First-principles data

* Ti1 W2(001) slab (No. 69), film thickness 20.0 Å: EAM (force field) surface energy σ 2.82 J/m^2